compound & symmetry & case & method & result \\
\hline
Sc$_5$RuAl$_4$ & P4/mmm, No. 123 & - & PBEsol & density of states N(E) averaged over approximately E$_F$ ± 0.2 eV 0.386 states/eV per atom; shear modulus (VRH average) 53.11 GPa; Young's modulus (Voigt–Reuss–Hill average) 134.2 GPa; C11 144.7 GPa; C12 72.00 GPa; C13 80.58 GPa \\
MnB4 & Pnnm & (010) surface, 8.0 Å film & PBEsol & density of states N(E) averaged over approximately E$_F$ ± 0.2 eV 0.323 states/eV per atom; spin polarisation in the vicinity of the Fermi level 0.24 %; maximum site-projected spin moment 0.224 Bohr magnetons \\